Simulation summary

Crystal  Case  Functional  Remark  Energy change from the isolated neutral dangling bond and gaseous H₂O to the final state [eV]
As_2O≡Ga• near Al₂O₃ on cation-terminated In₀.₅Ga₀.₅As(001)  0.5 Å into the In0.5Ga0.5As from interface 2, the lower cation-terminated (001) face of In0.5Ga0.5As against Al2O3, total charge 0, reaction: Ga• + H2O → Ga-OH + H  LC-ωPBE  one path at one site in one model; the released atom ends up bonded, not free; the products have a lower arrangement; not checked against measurements  0.02
Si dangling bond (backed by two O and one Ge) near the interface of SiO2 on Ge(001)  1.1 Å into the amorphous SiO2 from interface 2, total charge 0, reaction: Si• + H2O → Si-OH + H  RPBE  one path at one site in one model; the released atom ends up bonded, not free; not checked against measurements  -0.06
•Si≡C3 defect near the Al₂O₃/4H-SiC(0001) interface  0.8 Å into the 4H-SiC from interface 1, the Si face, (0001), of 4H-SiC against Al2O3, total charge 0, reaction: Si• + H2O → Si-OH + H  LC-ωPBE  one path at one site in one model; an end point may not be fully relaxed; the path dips below its end; not checked against measurements  -0.50
Si dangling-bond defect backed by Ge, O and Si, one each, near the interface of HfO₂/SiO₂ on Si₀.₅Ge₀.₅(001) strained to Si  0.7 Å into the Si0.5Ge0.5 from interface 1, the upper (001) face of Si0.5Ge0.5 against SiO2, total charge 0, reaction: Si• + H2O → Si-OH + H  HSE06  one path at one site in one model; the released atom ends up bonded, not free; the products have a lower arrangement; not checked against measurements  -0.25